formula, space group, case, functional, remark, result, experimental value
NbSi3C4, P3m1, "Al substituting for Si (site 2 of 3), 1 in 12", DFT-PBEsol, -, substitution energy 0.53 eV, -
Sc₄C₃N, "Pm3̄m, #221", -, DFT-PBE, doubtful: it includes the strain energy of another functional's geometry, formation enthalpy -0.62 eV per atom, -
W4Re, C2/m, -, DFT-PBE, -, V/N 15.9 A^3/atom, -
(010) MgSi surface, "P1̄, #2", 5.8 Å thick layer, RPBE, -, electron work function 3.16 eV, -
ordered Rb₀.₄K₀.₆Cl, "C2/m, #12", -, DFT-PBEsol, -, smallest interatomic separation 3.196 Å, -
GaAlO₃, "R3̄, #148", "Sn incorporated on the Al sublattice (Sn_Al), 1 in every 8 substituted", DFT-PBE, -, a-axis lattice constant 5.009 Å; lattice constant c 13.56 Å; average bond length at the dopant site (6 nearest neighbors) 2.139 Å; atomic volume change ΔΩ/Ω_0 4.142 %, -
phenacite-type trigermanium tetranitride, -, -, DFT-HSE06, -, calculated lowest direct bandgap 3.524 eV, -
diantimony triselenide, "Pnma, #62", -, GLLB-SC, -, calculated lowest direct bandgap 1.494 eV, "smallest direct gap 1.17 eV (orthorhombic, 298 K)"